First-principles data

crystal; symmetry; system; functional; remark; result
ZrCl; -; neutral missing Zr atom (V_Zr) in a sheet, 36-atom cell, Zr-rich; SOGGA; doubtful: it includes the strain energy of another functional's geometry; ΔEf 3.0 eV
tetragonal Ta5W4Cu (101) surface; P4/mmm, #123; 12.6 Å film; r2SCAN+SOC; -; surface energy σ 3.4 J/m^2